Simulation summary

According to rev-vdW-DF2, the band of the Si-Cl stretch of Cl bonded to Si (mixed with the motion of the slab's own bonds; one mode per cell) on Si(111), with one Cl on each top Si atom (1.2 nm² cell) (remark: not checked against measurements) has an IR band intensity per simulation cell (electric field along the surface normal) of 69 km/mol.
According to transition-state theory on rev-vdW-DF2//r²SCAN+rVV10, the reaction Hf(NEtMe)4 → C12H31HfN4* + H* (by C-H scission; Hf(NEtMe)4 = tetrakis(ethylmethylamido)hafnium) at a full inhibitor layer of acetic acid (bound by AcOH → C2H3O2* + ½ H2; 7.6 per nm²) on Ru(0001) (clean surface) (1.57 nm² cell, gas at 10 Pa) (remark: not checked against measurements; from a constrained structure, not a true saddle; the final products' energy is unknown; the inhibitors move aside, over an unknown barrier; with estimated vibrations) has a log₁₀ of the net reaction rate per surface site (s⁻¹) at 150 °C, side reactions ignored of -45.0, a log₁₀ of the net reaction rate per surface site (s⁻¹) at 250 °C, side reactions ignored of -37.7 and a log₁₀ of the net reaction rate per surface site (s⁻¹) at 350 °C, side reactions ignored of -32.7.
At the r2SCAN meta-GGA level, W in Im$\bar{3}$m (in uniaxial strain normal to (100), lateral lattice held) (remark: past the first instability in r2SCAN) shows an in-plane normal stress component parallel to [010] at the stress maximum (positive if tensile) of 38.6 GPa, a normal stress σ acting in the plane at 90° to [010], at the highest point of the stress-strain curve (σ > 0 in tension) of 38.6 GPa, a smallest tungsten–tungsten separation at maximum stress between atoms that were neighbours at zero strain of 3.04 angstrom and a length of the longest original W–W bond at the stress maximum of 4.12 angstrom.
At the PBEsol on rescaled r²SCAN geometries level, an unsupported 0.72-nm-thick nanosheet with (100) faces, made of Cu in Fm$\bar{3}$m (4 atomic layers, with 7.8 H atoms/nm² adsorbed in an ordered layer on the top face, 300 K, current along [001]) (remark: not checked against measurements) shows a width-normalized ballistic conductance of 6.02 G₀/nm, a ballistic conductance per unit cross-sectional area of 0.654 ×10¹⁵ S/m², a ballistic G/A as a fraction of the bulk value of 0.585, a (σ/τ)/(σ/τ)_bulk at equal constant τ of 0.391 and a ballistic conductance normalized to the clean-film value in the same crystallographic direction of 0.579.